First-principles data

| crystal | symmetry | case | functional | remark | result |
|---|---|---|---|---|---|
| H-terminated 4H-SiC(0001) (one H per top Si) with 9.2 H per nm² replaced by Cl | - | removal of one surface atom as CCl4(g), A = 0.98 nm² per surface cell | RPBE//r²SCAN+rVV10 | not checked against measurements; a rebuilt layer, which a real surface needn't reach; an upper bound; on the hexagonally stacked one of this polytype's two terraces | removal energy (at the easiest site found, with any ligands taken from the surface) 9.46 eV |
| TiSi₂ (titanium disilicide) | Cmcm, #63 | C trapped at a vacancy of Ti, C coordinated by 3 Si and 2 Ti | DFT (r2SCAN) | - | shortest C-Si distance 1.88 Å; shortest C-Ti distance 2.00 Å; distance of C from the nearest ideal Ti site (an occupied one) 1.78 Å; distance of C from the nearest vacated Ti site 2.8 Å |
| [Hf(C₂H₅O₂)(OH)₅]²⁻(aq) | - | octahedral, singlet, ligand bound by 1 alcohol O, protonated at alcohol O; ligand, in any protonation state: ethylene glycol | B3LYP-D4/C-PCM with no outer waters | - | O-H bond length of the most positive H 0.966 Å; zero-point energy 351.7 kJ/mol; coordination number of Hf 6 |
| amorphous gallium-zinc oxide (2:1 Ga:Zn) | - | O atom (neighbours Ga at 1.87 Å (which has 4 O), Ga at 1.93 Å (5 O), Zn at 1.94 Å (4 O); 2.36 Å from the defect) at interstitial H (charge -1; as H on metal; nearest metals Ga at 1.5 Å, Zn at 2.2 Å, Ga at 2.7 Å, Ga at 3.2 Å and Zn at 3.7 Å) | LAK on r²SCAN geometries | such values missed their lab check; a learned potential made the glass; usually not the lowest form at this charge | quadrupole coupling C_Q of ¹⁷O 3.17 MHz; field-gradient asymmetry η 0.37 |
| gas-phase dissociative ionization e⁻ + InBr3(SMe2) → InBr3 + Me2S⁺ + 2 e⁻ | - | - | CCSD(T)//ωB97X-D3(BJ) | not checked against measurements | thermochemical threshold energy at 0 K 9.74 eV |
| reaction SiF₃-SiH₂F + HF (Si-Si cleavage, aqueous, Si cluster model) | - | 3 extra explicit H2O, [etchant] = 1 M, associative pathway | ωB97M-V/C-PCM//B3LYP-D4 | this method missed its lab check | Gibbs energy barrier at 25 °C (largest rise from the reactants or any minimum reached first, even off the path) 111.6 kJ/mol; log10 of the Eyring rate per bond in s⁻¹ (25 °C, 1 mol/L of etchant) -6.8 |
| gaseous Ge(tBu)Cl3 | - | name: (tert-butyl)trichlorogermane | binary-encounter-Bethe (BEB) theory on G0W0 levels//ωB97X-D3(BJ) | not checked against measurements | total electron-impact ionization cross section at 12 eV 0.242 Å²; total electron-impact ionization cross section at 15 eV 2.88 Å²; total electron-impact ionization cross section at 20 eV 8.78 Å²; total electron-impact ionization cross section at 30 eV 17.0 Å²; total electron-impact ionization cross section at 50 eV 23.5 Å²; total electron-impact ionization cross section at 70 eV 24.6 Å² |
| low-quartz SiO₂(0001) with 9.7 geminal silanol groups per square nanometre | - | one impact of a neutral 50 eV Ar atom, incident along the normal, aimed at a point 0.1 Å from the highest Si atom, on a line that passes 1.36 Å from O at the top and 1.42 Å from O 0.2 Å below the top, slab at 0 K, depths below the host's highest atom, negative above it | r²SCAN molecular dynamics | the total energy wasn't well conserved; one trajectory, not a mean | kinetic energy of the slab (at 190.4 fs) 16.96 eV; kinetic energy of the slab (at 392.1 fs) 10.31 eV |